Computed values

We ran HSE06-D3(BJ)//r2SCAN+rVV10 on the etch step (*Ge)(*Si)GeCl2 + H(g) → (*Si)GeHCl2 + *Ge• (H• breaking the Ge-Ge back bond; once the site has reacted with 1 Cl2) on Si0.5Ge0.5(100)-(2×1), with one Cl on each dimer atom (at a site with one Ge that starts bonded to Cl at 2.18, Cl at 2.27, Si at 2.44 and Ge at 2.52 Å, whose 2.52 Å bond breaks, 1.22 nm² cell) (remark: includes the strain of a crowded layer; its k-points omit Γ, so the gap may be too wide; one random arrangement of the alloy) and found that its computed band gap of the thin slab before the reaction step, including surface states is 1.85 eV, its vacuum-referenced highest occupied eigenvalue of the slab prior to the step is -6.56 eV and its lowest unoccupied level of the slab relative to the vacuum level before reaction is -4.71 eV.
When the etch step (*N)2(*NH)SiCl + HF(g) → (*N)(*NH)SiClF + *NH (HF breaking the Si-N back bond (to *N)) on β-Si3N4(0001) with 6.0 × 10¹⁴ NH2/cm² and 6.0 × 10¹⁴ NH/cm² (1.50 nm² cell) is calculated with HSE06-D3(BJ)//r2SCAN+rVV10, the computed band gap of the thin slab before the reaction step, including surface states is 4.37 eV, the vacuum-referenced highest occupied eigenvalue of the slab prior to the step is -5.14 eV, the lowest unoccupied level of the slab relative to the vacuum level before reaction is -0.76 eV and the computed band gap of the thin slab with adsorbed products, including surface states is 4.33 eV.
We ran HSE06-D3(BJ)//r2SCAN+rVV10 on the etch step (*Si)2(*SiH)SiH + Br(g) → (*Si)2(*SiH)Si• + HBr(g) (Br• taking H) on H-Si(100) surface (2×1, 1 H on each dimer atom) (1.18 nm² cell) (remark: its k-points omit Γ, so the gap may be too wide) and found that its computed band gap of the thin slab before the reaction step, including surface states is 2.12 eV, its vacuum-referenced highest occupied eigenvalue of the slab prior to the step is -5.50 eV, its lowest unoccupied level of the slab relative to the vacuum level before reaction is -3.38 eV, its computed Eg (thin slab with surface states, after the step, any gaseous product desorbed) is 1.47 eV, its highest occupied eigenvalue of the reacted slab, referenced to the vacuum level, with no gas-phase products present is -5.29 eV and its lowest unoccupied energy level of the slab relative to vacuum after the reaction step and removal of any gaseous product is -3.82 eV.
When the reaction Ga-O-H* + TiCl4 → Ga-O-TiCl3* + HCl (next cycle's ligand exchange; following O-H* + GaMe3 → O-GaMe2* + CH4 and then O-GaMe2* + H2O → O-GaMe(OH)* + CH4 and then O-GaMe(OH)* + H2O → O-Ga(OH)2* + CH4; the grafted Ga is bonded to one O and one OH of the surface) on α-cristobalite SiO2(101) with a single-silanol density of 4.9 nm⁻² (1.63 nm² cell) is calculated with r2SCAN+rVV10 (remark: the starting surface has a lower form), the computed thin-slab band gap including surface states before the reaction is 6.06 eV, the computed band gap of the thin slab at the transition state (surface states included) is 3.08 eV and the computed thin-slab Eg including surface states after reaction and desorption of any gaseous byproduct is 4.07 eV.